crystal  symmetry  method  net magnetic moment μ [μB/atom]
ordered W$_{0.75}$Mo$_{0.25}$S$_2$  P$\bar{6}$m2  r²SCAN+D4  0.00
Fe3GaB2  P6/mmm  DFT-r2SCAN  0.00
MnFe$_5$Co$_6$  Immm  DFT-r2SCAN  2.39
Li$_2$Mo$_6$Se$_3$S$_3$  P$\bar{3}$  r²SCAN+rVV10  0.00